Calculated properties

Al_Ga + F near the interface of amorphous Al2O3 on amorphous InGaZnO4 (0.4 Å into the a-InGaZnO4 from interface 1) was studied in r2SCAN (remark: one site in one model; shallow levels aren't counted; includes a wider rearrangement of the stack; a charge that is stable in HSE06 wasn't tried in r2SCAN), where its stable charge state at the a-InGaZnO4 VBM equals 1 e and its stable defect charge for the Fermi level at the bottom of the conduction band of amorphous InGaZnO4 equals -1 e. oxygen vacancy with 2 incorporated hydrogen atoms near the interface of amorphous SiO2 on amorphous InGaZnO4 (2.2 Å into the a-InGaZnO4 from interface 1) was studied in TASK (remark: one site in one model; shallow levels aren't counted; the passivant doesn't stay bonded at the defect; includes a wider rearrangement of the stack), where its stable charge state at the a-InGaZnO4 VBM equals 4 e and its stable defect charge for the Fermi level at the bottom of the conduction band of amorphous InGaZnO4 equals 2 e. Within HISS, V_O near the a-HfO2/a-InGaZnO4 interface (6.3 Å into the a-InGaZnO4 from interface 1) (remark: one site in one model; shallow levels aren't counted; a nearby site is lower; a lower state of another sort isn't counted; includes a wider rearrangement of the stack; a lower structure may be missing) is found to have a stable charge state at the a-InGaZnO4 VBM of 2 e and a stable defect charge for the Fermi level at the bottom of the conduction band of amorphous InGaZnO4 of 0.00 e.